First-principles data

1. nitrogen vacancy near the Si$_3$N$_4$/GaN(1-100) interface, at a depth of 0.5 Å in the GaN from interface 2, with 3 Ga + 1 Si as nearest neighbors: HSE06 (remark: one site in one model) net spin polarization N↑ − N↓ in charge state -2 1 μB, closest Si···Ga approach across the vacancy at charge state -2 2.40 Å, maximum on-site spin moment from Hirshfeld partitioning, on Ga, charge state -2 0.30 μB
2. O vacancy near the Al$_2$O$_3$/In-terminated InP(001) interface, 5.8 Å into the amorphous Al2O3 from interface 1, the upper cation-terminated (001) face of InP against Al2O3, at a site bonded to 3 Al: HSE06 (remark: one site in one model) net spin polarization N↑ − N↓ in charge state +1 1 μB, d$_{min}$(Al–Al) across the vacancy, q = +1 3.28 Å, maximum on-site spin moment from Hirshfeld partitioning, on Al, charge state +1 0.27 μB